Simulation summary

crystal  system  theory  remark  result
OH-terminated α-cristobalite SiO<sub>2</sub>(101) with 4.9 single Si-OH groups per nm²  band of the O-H stretch of hydrogen-bonded OH bonded to Hf and Si (one mode per cell) at the reacting site after the step O-H* + HfBr4 → O-HfBr3* + HBr, supercell cross-section 1.6 nm²  rev-vdW-DF2  the product may have lower forms  average interatomic distance in the bonds that stretch 0.991 Å
Si(111):H with one H on every atop site  band of the Si-H stretch of SiH bonded to three Si (one mode per cell) at the reacting site before the step Si-H* + HfCl4 → Si-HfCl3* + HCl, supercell cross-section 1.2 nm²  r²SCAN+rVV10  -  average interatomic distance in the bonds that stretch 1.495 Å; longitudinal interatomic force constant (Cartesian IFC) of the bond 15.8 eV/Å²
(0001)-oriented β-Si<sub>3</sub>N<sub>4</sub> with 6.0 NH<sub>2</sub> and 6.0 NH surface species per nm²  band of the C-H stretch of CH3 bonded to N (the 2nd highest in wavenumber of 4 such; one mode per cell) at the reacting site after the step N-H* + Hf(NEtMe)4 → N-Hf(NEtMe)3* + HNEtMe, supercell cross-section 1.5 nm²  rev-vdW-DF2  the product may have lower forms  average interatomic distance in the bonds that stretch 1.102 Å
Ge(100)-(2×1), with one OH and one H on each dimer, and every OH on the same side of the row  band of the Mo-O stretch of O bonded to Ge and Mo (mixed with the Ge-O stretch of O bonded to Ge and Mo; one mode per cell) at the reacting site after the step O-H* + MoO2Cl2 → O-MoO2Cl* + HCl, 1.3 nm² cell  r²SCAN+rVV10  the product may have lower forms  average interatomic distance in the bonds that stretch 1.848 Å; longitudinal interatomic force constant (Cartesian IFC) of the bond 22.0 eV/Å²; relative weight of the specified vibration in the band 65 %